Computed values

## rhombohedral Ca2NCl (R-3m, No. 166)
r²SCAN results
√⟨u_c²⟩ of Ca at 298 K: 0.083 Å
square root of the mean-square displacement (MSD) of Ca along an axis normal to c at 298 K: 0.082 Å
√⟨u_c²⟩ of N at 298 K: 0.091 Å
square root of the mean-square displacement (MSD) of N along an axis normal to c at 298 K: 0.081 Å
√⟨u_c²⟩ of Cl at 298 K: 0.095 Å
square root of the mean-square displacement (MSD) of Cl along an axis normal to c at 298 K: 0.103 Å

## Na6Mg(SO4)4 (P21/c)
r²SCAN results
root mean square displacement (RMSD) of S along the crystallographic a axis at 298 K: 0.095 Å
rms vibrational amplitude of S in the b direction at 298 K: 0.086 Å
√⟨u_c²⟩ of S at 298 K: 0.097 Å
root mean square displacement (RMSD) of O along the crystallographic a axis at 298 K: 0.125 Å
rms vibrational amplitude of O in the b direction at 298 K: 0.120 Å
√⟨u_c²⟩ of O at 298 K: 0.128 Å

## triclinic BaBi6O4(PO4)4 (P-1, No. 2)
r²SCAN results
root mean square displacement (RMSD) of P along the crystallographic a axis at 298 K: 0.079 Å
rms vibrational amplitude of P in the b direction at 298 K: 0.082 Å
√⟨u_c²⟩ of P at 298 K: 0.083 Å
root mean square displacement (RMSD) of O along the crystallographic a axis at 298 K: 0.108 Å
rms vibrational amplitude of O in the b direction at 298 K: 0.110 Å
√⟨u_c²⟩ of O at 298 K: 0.106 Å

## orthorhombic TaRuP (Pnma, No. 62)
r²SCAN results
root mean square displacement (RMSD) of Ta along the crystallographic a axis at 298 K: 0.056 Å
rms vibrational amplitude of Ta in the b direction at 298 K: 0.069 Å
√⟨u_c²⟩ of Ta at 298 K: 0.053 Å
root mean square displacement (RMSD) of Ru along the crystallographic a axis at 298 K: 0.054 Å
rms vibrational amplitude of Ru in the b direction at 298 K: 0.054 Å
√⟨u_c²⟩ of Ru at 298 K: 0.058 Å

## orthorhombic Sr2Ge
r²SCAN results
root mean square displacement (RMSD) of Sr along the crystallographic a axis at 298 K: 0.130 Å
rms vibrational amplitude of Sr in the b direction at 298 K: 0.131 Å
√⟨u_c²⟩ of Sr at 298 K: 0.122 Å
root mean square displacement (RMSD) of Ge along the crystallographic a axis at 298 K: 0.124 Å
rms vibrational amplitude of Ge in the b direction at 298 K: 0.117 Å
√⟨u_c²⟩ of Ge at 298 K: 0.113 Å

## orthorhombic La2ZrS5 (Pnma, No. 62)
r²SCAN results
root mean square displacement (RMSD) of S along the crystallographic a axis at 298 K: 0.095 Å
rms vibrational amplitude of S in the b direction at 298 K: 0.083 Å
√⟨u_c²⟩ of S at 298 K: 0.086 Å

## trigonal BaSrZn2O2Te2 (P3m1, No. 156)
r²SCAN results
√⟨u_c²⟩ of Ba at 298 K: 0.109 Å
square root of the mean-square displacement (MSD) of Ba along an axis normal to c at 298 K: 0.099 Å
√⟨u_c²⟩ of Sr at 298 K: 0.106 Å
square root of the mean-square displacement (MSD) of Sr along an axis normal to c at 298 K: 0.099 Å
√⟨u_c²⟩ of Zn at 298 K: 0.103 Å
square root of the mean-square displacement (MSD) of Zn along an axis normal to c at 298 K: 0.117 Å

## rhombohedral KLaTe2 (R-3m, No. 166)
r2SCAN+rVV10 results
√⟨u_c²⟩ of K at 298 K: 0.134 Å
square root of the mean-square displacement (MSD) of K along an axis normal to c at 298 K: 0.149 Å
√⟨u_c²⟩ of La at 298 K: 0.123 Å
square root of the mean-square displacement (MSD) of La along an axis normal to c at 298 K: 0.101 Å
√⟨u_c²⟩ of Te at 298 K: 0.117 Å
square root of the mean-square displacement (MSD) of Te along an axis normal to c at 298 K: 0.113 Å

## LiBa3IrO6 (C2/c)
r²SCAN results
root mean square displacement (RMSD) of Li along the crystallographic a axis at 298 K: 0.155 Å
rms vibrational amplitude of Li in the b direction at 298 K: 0.146 Å
√⟨u_c²⟩ of Li at 298 K: 0.162 Å
root mean square displacement (RMSD) of Ba along the crystallographic a axis at 298 K: 0.086 Å
rms vibrational amplitude of Ba in the b direction at 298 K: 0.082 Å
√⟨u_c²⟩ of Ba at 298 K: 0.083 Å

## Ba2CaIn2As4 (C2/m)
r2SCAN+rVV10 results
root mean square displacement (RMSD) of In along the crystallographic a axis at 298 K: 0.108 Å
rms vibrational amplitude of In in the b direction at 298 K: 0.099 Å
√⟨u_c²⟩ of In at 298 K: 0.119 Å
root mean square displacement (RMSD) of As along the crystallographic a axis at 298 K: 0.111 Å
rms vibrational amplitude of As in the b direction at 298 K: 0.099 Å
√⟨u_c²⟩ of As at 298 K: 0.106 Å

## trigonal Mg2In2Te5 (P-3m1, No. 164)
r2SCAN+rVV10 results
√⟨u_c²⟩ of Mg at 298 K: 0.153 Å
square root of the mean-square displacement (MSD) of Mg along an axis normal to c at 298 K: 0.157 Å
√⟨u_c²⟩ of In at 298 K: 0.142 Å
square root of the mean-square displacement (MSD) of In along an axis normal to c at 298 K: 0.135 Å
√⟨u_c²⟩ of Te at 298 K: 0.132 Å
square root of the mean-square displacement (MSD) of Te along an axis normal to c at 298 K: 0.135 Å

## monoclinic Na5NpO6 (C2/m, No. 12)
r²SCAN results
root mean square displacement (RMSD) of O along the crystallographic a axis at 298 K: 0.092 Å
rms vibrational amplitude of O in the b direction at 298 K: 0.091 Å
√⟨u_c²⟩ of O at 298 K: 0.094 Å

## monoclinic C4H6O6Zn (P2_1/c, No. 14)
r2SCAN+rVV10 results
root mean square displacement (RMSD) of Zn along the crystallographic a axis at 298 K: 0.116 Å
rms vibrational amplitude of Zn in the b direction at 298 K: 0.126 Å
√⟨u_c²⟩ of Zn at 298 K: 0.083 Å
root mean square displacement (RMSD) of H along the crystallographic a axis at 298 K: 0.204 Å
rms vibrational amplitude of H in the b direction at 298 K: 0.161 Å
√⟨u_c²⟩ of H at 298 K: 0.137 Å

## orthorhombic Gd2GeB2O8 (Pbcn, No. 60)
r²SCAN results
root mean square displacement (RMSD) of B along the crystallographic a axis at 298 K: 0.064 Å
rms vibrational amplitude of B in the b direction at 298 K: 0.062 Å
√⟨u_c²⟩ of B at 298 K: 0.068 Å
root mean square displacement (RMSD) of O along the crystallographic a axis at 298 K: 0.072 Å
rms vibrational amplitude of O in the b direction at 298 K: 0.076 Å
√⟨u_c²⟩ of O at 298 K: 0.082 Å

## orthorhombic Na2ZnSiO4 (Pna2_1, No. 33)
r²SCAN results
root mean square displacement (RMSD) of Na along the crystallographic a axis at 298 K: 0.130 Å
rms vibrational amplitude of Na in the b direction at 298 K: 0.148 Å
√⟨u_c²⟩ of Na at 298 K: 0.104 Å
root mean square displacement (RMSD) of Zn along the crystallographic a axis at 298 K: 0.094 Å
rms vibrational amplitude of Zn in the b direction at 298 K: 0.092 Å
√⟨u_c²⟩ of Zn at 298 K: 0.087 Å

## InB5O8(OH)2 (C2)
r²SCAN results
root mean square displacement (RMSD) of B along the crystallographic a axis at 298 K: 0.063 Å
rms vibrational amplitude of B in the b direction at 298 K: 0.059 Å
√⟨u_c²⟩ of B at 298 K: 0.062 Å
root mean square displacement (RMSD) of O along the crystallographic a axis at 298 K: 0.072 Å
rms vibrational amplitude of O in the b direction at 298 K: 0.063 Å
√⟨u_c²⟩ of O at 298 K: 0.067 Å

## orthorhombic Zr3GeO (Cmcm, No. 63)
r²SCAN results
root mean square displacement (RMSD) of O along the crystallographic a axis at 298 K: 0.080 Å
rms vibrational amplitude of O in the b direction at 298 K: 0.071 Å
√⟨u_c²⟩ of O at 298 K: 0.072 Å

## orthorhombic Sr2SnSe3F2 (Pnma, No. 62)
r²SCAN results
root mean square displacement (RMSD) of Sr along the crystallographic a axis at 298 K: 0.098 Å
rms vibrational amplitude of Sr in the b direction at 298 K: 0.109 Å
√⟨u_c²⟩ of Sr at 298 K: 0.096 Å
root mean square displacement (RMSD) of Sn along the crystallographic a axis at 298 K: 0.101 Å
rms vibrational amplitude of Sn in the b direction at 298 K: 0.093 Å
√⟨u_c²⟩ of Sn at 298 K: 0.107 Å

## rhombohedral AgHg3SbO6 (R-3c, No. 167)
r²SCAN results
√⟨u_c²⟩ of Ag at 298 K: 0.088 Å
square root of the mean-square displacement (MSD) of Ag along an axis normal to c at 298 K: 0.322 Å
√⟨u_c²⟩ of Hg at 298 K: 0.129 Å
square root of the mean-square displacement (MSD) of Hg along an axis normal to c at 298 K: 0.106 Å
√⟨u_c²⟩ of Sb at 298 K: 0.078 Å
square root of the mean-square displacement (MSD) of Sb along an axis normal to c at 298 K: 0.084 Å

## orthorhombic KNaMnO2 (Cccm, No. 66)
r2SCAN+U results
root mean square displacement (RMSD) of Mn along the crystallographic a axis at 298 K: 0.088 Å
rms vibrational amplitude of Mn in the b direction at 298 K: 0.096 Å
√⟨u_c²⟩ of Mn at 298 K: 0.087 Å
root mean square displacement (RMSD) of O along the crystallographic a axis at 298 K: 0.110 Å
rms vibrational amplitude of O in the b direction at 298 K: 0.109 Å
√⟨u_c²⟩ of O at 298 K: 0.109 Å

## orthorhombic CoSn2O5 (Cmcm, No. 63)
r2SCAN+U results
root mean square displacement (RMSD) of Co along the crystallographic a axis at 298 K: 0.086 Å
rms vibrational amplitude of Co in the b direction at 298 K: 0.069 Å
√⟨u_c²⟩ of Co at 298 K: 0.062 Å
root mean square displacement (RMSD) of Sn along the crystallographic a axis at 298 K: 0.060 Å
rms vibrational amplitude of Sn in the b direction at 298 K: 0.061 Å
√⟨u_c²⟩ of Sn at 298 K: 0.060 Å

## orthorhombic RbLaF4 (Pnma, No. 62)
r²SCAN results
root mean square displacement (RMSD) of F along the crystallographic a axis at 298 K: 0.113 Å
rms vibrational amplitude of F in the b direction at 298 K: 0.109 Å
√⟨u_c²⟩ of F at 298 K: 0.113 Å

## AgMg2AlS4 (I-42m)
r²SCAN results
√⟨u_c²⟩ of S at 298 K: 0.109 Å
square root of the mean-square displacement (MSD) of S along an axis normal to c at 298 K: 0.105 Å

## orthorhombic NaBaP3O9 (P2_12_12_1, No. 19)
r²SCAN results
root mean square displacement (RMSD) of Na along the crystallographic a axis at 298 K: 0.133 Å
rms vibrational amplitude of Na in the b direction at 298 K: 0.145 Å
√⟨u_c²⟩ of Na at 298 K: 0.106 Å
root mean square displacement (RMSD) of Ba along the crystallographic a axis at 298 K: 0.105 Å
rms vibrational amplitude of Ba in the b direction at 298 K: 0.097 Å
√⟨u_c²⟩ of Ba at 298 K: 0.096 Å

## orthorhombic SrMgSi (Pnma, No. 62)
r²SCAN results
root mean square displacement (RMSD) of Si along the crystallographic a axis at 298 K: 0.092 Å
rms vibrational amplitude of Si in the b direction at 298 K: 0.085 Å
√⟨u_c²⟩ of Si at 298 K: 0.100 Å

## tetragonal ZrNi2Al5 (I4/mmm, No. 139)
r²SCAN results
√⟨u_c²⟩ of Zr at 298 K: 0.056 Å
square root of the mean-square displacement (MSD) of Zr along an axis normal to c at 298 K: 0.054 Å
√⟨u_c²⟩ of Ni at 298 K: 0.073 Å
square root of the mean-square displacement (MSD) of Ni along an axis normal to c at 298 K: 0.075 Å
√⟨u_c²⟩ of Al at 298 K: 0.078 Å
square root of the mean-square displacement (MSD) of Al along an axis normal to c at 298 K: 0.072 Å

## orthorhombic SrCaZnSbAs (Cmc2_1, No. 36)
r2SCAN+rVV10 results
root mean square displacement (RMSD) of Sr along the crystallographic a axis at 298 K: 0.106 Å
rms vibrational amplitude of Sr in the b direction at 298 K: 0.097 Å
√⟨u_c²⟩ of Sr at 298 K: 0.119 Å
root mean square displacement (RMSD) of Ca along the crystallographic a axis at 298 K: 0.098 Å
rms vibrational amplitude of Ca in the b direction at 298 K: 0.102 Å
√⟨u_c²⟩ of Ca at 298 K: 0.088 Å

## trigonal LaFeTeO6 (P-31c, No. 163)
r2SCAN+U results
√⟨u_c²⟩ of O at 298 K: 0.091 Å
square root of the mean-square displacement (MSD) of O along an axis normal to c at 298 K: 0.087 Å

## monoclinic La2O2(CO3) (C2/c, No. 15)
r²SCAN results
root mean square displacement (RMSD) of La along the crystallographic a axis at 298 K: 0.072 Å
rms vibrational amplitude of La in the b direction at 298 K: 0.072 Å
√⟨u_c²⟩ of La at 298 K: 0.066 Å
root mean square displacement (RMSD) of C along the crystallographic a axis at 298 K: 0.090 Å
rms vibrational amplitude of C in the b direction at 298 K: 0.090 Å
√⟨u_c²⟩ of C at 298 K: 0.070 Å

## rhombohedral HfH2S (R3m, No. 160)
r²SCAN results
√⟨u_c²⟩ of Hf at 298 K: 0.057 Å
square root of the mean-square displacement (MSD) of Hf along an axis normal to c at 298 K: 0.057 Å
√⟨u_c²⟩ of H at 298 K: 0.146 Å
square root of the mean-square displacement (MSD) of H along an axis normal to c at 298 K: 0.128 Å
√⟨u_c²⟩ of S at 298 K: 0.058 Å
square root of the mean-square displacement (MSD) of S along an axis normal to c at 298 K: 0.069 Å

## orthorhombic MgSb (Pbca, No. 61)
r2SCAN+rVV10 results
root mean square displacement (RMSD) of Mg along the crystallographic a axis at 298 K: 0.130 Å
rms vibrational amplitude of Mg in the b direction at 298 K: 0.130 Å
√⟨u_c²⟩ of Mg at 298 K: 0.142 Å
root mean square displacement (RMSD) of Sb along the crystallographic a axis at 298 K: 0.109 Å
rms vibrational amplitude of Sb in the b direction at 298 K: 0.115 Å
√⟨u_c²⟩ of Sb at 298 K: 0.128 Å

## tetragonal Ti2FePdSb2 (I-42d, No. 122)
r²SCAN results
√⟨u_c²⟩ of Ti at 298 K: 0.072 Å
square root of the mean-square displacement (MSD) of Ti along an axis normal to c at 298 K: 0.072 Å
√⟨u_c²⟩ of Fe at 298 K: 0.067 Å
square root of the mean-square displacement (MSD) of Fe along an axis normal to c at 298 K: 0.068 Å
√⟨u_c²⟩ of Pd at 298 K: 0.069 Å
square root of the mean-square displacement (MSD) of Pd along an axis normal to c at 298 K: 0.068 Å